Computed values

SiSe2O6 in P21/c was studied in r²SCAN+D3(BJ), where its volume equals 12.9 Å³/atom.
Within r²SCAN50, TiHfPb₂Se₆ in P1̄ (remark: doubtful) is found to have a calculated band gap of 2.82 eV.
InRuZr₂ in P4/mmm (same cell size and shape as Zr₂FeIn) was studied in r²SCAN (remark: doubtful: it relaxed to a cell whose proportions differ from the given one's by over 8%), where its lowest optical phonon at the zone centre (negative if imaginary) equals 102.4 cm⁻¹.
Within LDA, NiSc in Pm3̄m is found to have a density of states within about 0.2 eV of the Fermi level of 0.627 states/eV per atom and a mean Fermi velocity of 6.219 10⁵ m/s.
Ga₃AlN₄ in P4̄3m was studied in r²SCAN, where its longitudinal speed of sound in a polycrystal equals 8.026 km/s, its transverse speed of sound in a polycrystal equals 4.581 km/s and its elastic Debye temperature equals 677.9 K.
Ag₂MgBa in R3̄m was studied in HSE06, where its elastic constant C13 equals 15.91 GPa, its elastic constant C33 equals 43.07 GPa, its elastic constant C44 equals 11.96 GPa, its Poisson's ratio (Hill average) equals 0.288, its longitudinal speed of sound in a polycrystal equals 3.104 km/s and its transverse speed of sound in a polycrystal equals 1.692 km/s.
Pt2AgGa in P4/mmm was studied in HISS+SOC, where its density of states within about 0.2 eV of the Fermi level equals 0.177 states/eV per atom and its mean Fermi velocity equals 12.38 10⁵ m/s.
Rh₃RuMo₂Si₂ in I4mm (-2.4% strain along the [110] axis, no transverse cell relaxation) was studied in LDA, where its calculated band gap equals 0.00 eV.
Cs2K2TiTe4 in C222 was studied in MS2, where its calculated band gap equals 1.92 eV.
Within HSE06, SnAl₅ in Cmmm (same cell size and shape as Al₅Ge) is found to have a calculated band gap of 0.00 eV.
Ga₂Co₃V in P4/mmm was studied in PBEsol, where its density of states within about 0.2 eV of the Fermi level equals 0.737 states/eV per atom, its shear modulus (Hill average) equals 96.48 GPa, its Young's modulus (Hill average) equals 251.9 GPa, its elastic constant C11 equals 329.7 GPa, its elastic constant C12 equals 139.7 GPa and its elastic constant C13 equals 180.2 GPa.
As measured, GaInZn4O7 (amorphous) has an optical gap of 2.85 eV (298 K, nominal target composition, film Zn content differs, Tauc plot). Within HLE16, GaInZn₄O₇ in P6₃/mmc (-1.2% (112̄0) biaxial strain) is found to have a calculated band gap of 3.02 eV.
RbBrF₂ in P6₃/mmc was studied in PET-MAD-S 1.6 (machine-learned potential), where its volume equals 27.0 Å³/atom.
Within PBEsol+DMFT, NiV in P4/mmm is found to have a largest lasting moment of a d shell in the paramagnet of 0.227 μB, a largest instantaneous moment of a d shell of 1.907 μB and a mass enhancement of the quasiparticles of 1.392.
Within HSE06, TaFeSrBaO₆ in F4̄3m (remark: not the ground state) is found to have a volume of 12.9 Å³/atom.
Within PBEsol, CaAg4P2 in Cmmm (+0.8% biaxial strain in the (001) plane) is found to have a density of states within about 0.2 eV of the Fermi level of 0.250 states/eV per atom, an energy relative to the unstrained cell of 0.979 meV/atom and a mean in-plane stress, positive in tension of 1.105 GPa.